{"compound": "monoclinic Na4(O2)(OH)2", "space_group": "Cm", "method": "DFT (r2SCAN)", "formation energy from the elements [eV/atom]": -1.29}
{"compound": "monoclinic K3AlH6 (potassium aluminum hexahydride)", "space_group": "P21/c", "method": "DFT (r2SCAN)", "formation energy from the elements [eV/atom]": -0.30}
{"compound": "PtBe", "space_group": "P63/mmc", "system": "(10-11) surface", "method": "DFT (PBE)", "workfunction [eV]": 4.96}
{"compound": "chromium(III) impurity in Rb2LiInF6 at a pressure of 4 gigapascals", "method": "Our DFT code and PySCF (periodic CASCI)", "²E energy [eV]": 1.936, "⁴T_2 Stokes shift [eV]": 0.434, "emission transition energy [eV]": 1.423}
{"compound": "(010)-oriented orthorhombic GaAlS3 surface", "space_group": "Cmc21", "method": "r²SCAN+rVV10", "semilocal EA [eV]": 3.78, "IE (semilocal DFT) [eV]": 6.58}
{"compound": "nitrogen-doped Cu2O with a dopant concentration of 10^18 cm⁻³, annealed at 600 °C after growth at 1000 °C, an anion share of 0.05 and a hydrogen partial pressure of 10^0 bar", "method": "VASP (PBEsol with hybrid band edges)", "remark": "hydrogen from H2 or its compound with the anion, whichever gives it the lower chemical potential", "common logarithm of the compensating charge per cubic centimetre": 19.25, "log10 of the solubility limit in cm⁻³": 15.71, "μ − μ_sat [eV]": 0.569}
{"compound": "Ba2Pd2Cd", "space_group": "Immm", "method": "DFT (r2SCAN)", "net magnetic moment μ [Bohr magnetons per atom]": 0.00}
{"compound": "homoepitaxial growth of Al on Al(100) at 320 K with a flux of 2 ML s⁻¹", "method": "DFT (PBE)", "terrace migration barrier [eV]": 0.429, "step-edge descent barrier [eV]": 0.416}